| Formula | Case | Method | Remark | Minimum single-hop barrier [eV] |
|---|---|---|---|---|
| V atom dissolved interstitially in amorphous Ti$_{47}$N$_{33}$O$_{20}$ | relaxed from the largest voids, mean over sites | r²SCAN | this method missed its lab check; a learned potential made the glass; single hops understate the barrier to diffusion | 1.15 |